Simulation summary

When trigonal LuInGa2O6 in No. 164 is calculated with SevenNet-l3i5 (machine-learned potential), the volume is 12.1 Å³ per atom.

We ran DFT-PBE on Ba2HgB2O6 in R-3m (at 7.5 GPa) and found that its lattice constant a is 5.449 Å, its lattice constant c is 17.23 Å, its density is 6.665 g/cm³, its mean distance to the nearest neighbour is 1.722 Å, its shortest distance from Ba to its first shell of neighbours is 2.763 Å and its longest distance from Ba to its first shell of neighbours is 3.178 Å.

When hexagonal Zr3Ta2Si3 in No. 193 is calculated with MACE-MPA-0 (machine-learned potential), the elastic constant C44 is 63.47 GPa, the Poisson's ratio (Hill average) is 0.280, the longitudinal speed of sound in a polycrystal is 5.797 km/s, the transverse speed of sound in a polycrystal is 3.207 km/s and the elastic Debye temperature is 407.4 K.

We ran revPBE on trigonal ReTe2 in No. 164 (remark: doubtful: it includes the strain energy of another functional's geometry) and found that its energy relative to the trigonal prismatic (2H) structure is 114.9 meV/atom.

When NaAuRe2O8 in I-4 (at 1.5 GPa) is calculated with BLYP, the hole mass (harmonic mean over directions) is 4.243 m_e.

When hexagonal FeNiSn2 in No. 191 (at 12 GPa) is calculated with DFT-PBE, the net moment is 0.37 μB per atom.

When wurtzite GeC (started as wurtzite) is calculated with GFN1-xTB (tight binding), the energy relative to the P63mc structure is 5.30 meV/atom.

We ran PET-MAD-S 1.6 (machine-learned potential) on CdZn2SeTe2 in P3m1 and found that its elastic constant C44 is 17.48 GPa, its Poisson's ratio (Hill average) is 0.310, its longitudinal speed of sound in a polycrystal is 3.581 km/s, its transverse speed of sound in a polycrystal is 1.880 km/s and its elastic Debye temperature is 204.7 K.

We ran DFT-r2SCAN on trigonal TiSiC2 in No. 156 (+4.5% uniaxial strain along [1-100], other dimensions held) (remark: doubtful) and found that its energy relative to the unstrained cell is 24.57 meV/atom.

We ran SevenNet-l3i5 (machine-learned potential) on orthorhombic HfZrO4 in No. 59 (+1.6% uniaxial strain along [100]) and found that its energy relative to the unstrained cell is 1.733 meV/atom and its uniaxial stress, positive in tension is 3.009 GPa.

When rhombohedral Ca2SrP2O8 in No. 166 (+3.6% uniaxial strain along [0001], other dimensions held) is calculated with PBEsol+D3(BJ), the calculated band gap is 5.26 eV.

When tetragonal Zr2CN in No. 123 (+1.5% uniaxial strain along [001]) is calculated with DFT (LDA), the density of states within about 0.2 eV of the Fermi level is 0.251 states/eV per atom, the mean Fermi velocity is 7.971 10⁵ m/s, the energy relative to the unstrained cell is 4.239 meV/atom and the uniaxial stress, positive in tension is 7.369 GPa.

When trigonal InGaBAs3 in No. 156 is calculated with PET-OMAD-S (machine-learned potential), the elastic constant C44 is 29.56 GPa, the Poisson's ratio (Hill average) is 0.298, the Vickers hardness (empirical estimate) is 4.920 GPa, the longitudinal speed of sound in a polycrystal is 4.553 km/s, the transverse speed of sound in a polycrystal is 2.440 km/s and the elastic Debye temperature is 292.9 K.

When monoclinic SnGe2O6 in No. 5 (+2% biaxial strain in the (010) plane) is calculated with DFT-PBEsol, the volume is 15.1 Å³ per atom.

When cubic Cr in No. 229 is calculated with DFT-PBEsol, the density is 7.734 g/cm³, the mean distance to the nearest neighbour is 2.439 Å, the lattice constant a is 2.816 Å and the mean distance from the Cr site to its 8 nearest neighbours is 2.439 Å. Experimentally, it has a density of 7200 kg/m³ (at STP) and a = 2.88 Å.

When monoclinic Ga6AsSb5 in No. 8 (+1% biaxial strain in the (001) plane) is calculated with PET-MAD-S 1.6 (machine-learned potential), the energy relative to the unstrained cell is 1.892 meV/atom and the mean in-plane stress, positive in tension is 1.077 GPa.

When 2H-SiC (started as wurtzite) is calculated with PBE+D3(BJ) (remark: doubtful: it includes the strain energy of another functional's geometry), the energy of formation is -0.31 eV per atom. When SiC (phase not stated) is measured, the formation enthalpy is -15 kcal/mol, or -0.325 eV/atom (298 K).

We ran DFT-PBE on InGa5PAs5 in Cm and found that its shortest distance from P to its first shell of neighbours is 2.404 Å and its longest distance from P to its first shell of neighbours is 2.564 Å.

We ran DFT-PBEsol on monoclinic WTi2SnS8 in No. 12 (remark: doubtful: it includes the strain energy of another functional's geometry) and found that its energy of formation is -0.89 eV per atom.

We ran DFT-PBEsol on rhombohedral TiTaW2Mo4 in No. 166 and found that its energy of formation is -0.14 eV per atom.

When AgZn2InSe4 in Pm (-3.6% biaxial strain in the (001) plane) is calculated with DFT (LDA), the energy relative to the unstrained cell is 18.72 meV/atom and the mean in-plane stress, positive in tension is -3.354 GPa.

We ran DFT-PBE on a sheet of SnCuO2 (+4.5% uniaxial strain in its plane, at right angles to a shortest lattice vector, other dimensions held) and found that its mean distance to the nearest neighbour is 2.048 Å, its height between the outermost atoms is 1.451 Å, its shortest distance from O to its first shell of neighbours is 1.957 Å and its longest distance from O to its first shell of neighbours is 2.028 Å.

We ran DFT-PBE on cubic B4SbP3 in No. 215 (+1% biaxial strain in the (110) plane) and found that its mean electron mass is 0.32 electron masses.

When monoclinic MgCdZn4O6 in No. 8 (+3.6% shear strain between [001] and [010]) is calculated with DFT-r2SCAN, the energy relative to the unstrained cell is 1.785 meV/atom and the shear stress is 1.277 GPa.

When hexagonal Co2OS in No. 187 is calculated with DFT-PBE, the mean Fermi velocity is 1.854 10⁵ m/s.

We ran DFT-PBEsol on SnNiPF in P4/mmm (at 8 GPa) and found that its net moment is 0.17 μB per atom.

We ran DFT (LDA) on a sheet of Ge2SeTe (+1% uniaxial strain in its plane, at right angles to a shortest lattice vector) and found that its electron affinity is 3.82 eV.

We ran DFT-r2SCAN on Ba3Mn2O5F2 in I4/mmm and found that its largest spin moment on one atom is 3.790 μB.

We ran DFT (LDA) on a 2D form of GeSc2Te4 (remark: doubtful) and found that its work function is 5.17 eV.

When hexagonal ZrN in No. 194 (started as P63/mmc) is calculated with PET-OMat-S (machine-learned potential), the energy relative to the rocksalt structure is 46.39 meV/atom.

We ran GLLB-SC on monoclinic Ge4S2SeTe in No. 6 (+2% biaxial strain in the (001) plane) and found that its hole mass (harmonic mean over directions) is 2.285 m_e.

We ran WC on α-Na2CO3 (+1.5% biaxial strain in the (0001) plane) and found that its mean electron mass is 0.61 electron masses.